vdW-DF-C09 predicts that trigonal Ti3TaSn2(10-10) [P-3m1] (16.1 Å slab) has a DOS within ~0.2 eV of EF of 0.907 states/eV per atom. DFT (PBEsol) gives orthorhombic W2Pt3Pd(110) [Pmm2] (6.8 Å slab) a DOS within ~0.2 eV of EF of 0.688 states/eV per atom.